Calculated properties

Formula	Symmetry	Functional	Effective mass of electrons [m0]
NH4AlF4	No. 135	r2SCAN+rVV10	0.54
Rb2VTeSe2	C2/m	r2SCAN+rVV10	2.60
MnGd2SbO7	No. 74	r2SCAN+U	1.10
YDy2Rb3S6	No. 12	r2SCAN+rVV10	0.54
HfGd2S5	No. 62	DFT-r2SCAN	0.88
NaAgO	I4/mmm	DFT-r2SCAN	0.61
SrGaWO5	C2/c	r2SCAN+U	2.50
Fe4TeSe3	Amm2	r2SCAN+rVV10	3.30
InNaSe2	No. 166	DFT-r2SCAN	0.37
AlBi2Te2BrCl4	No. 15	r2SCAN+rVV10	0.24
C3H5N5	P21/c	r2SCAN+rVV10	5.60
TiIn2ZnO6	No. 146	DFT-r2SCAN	0.41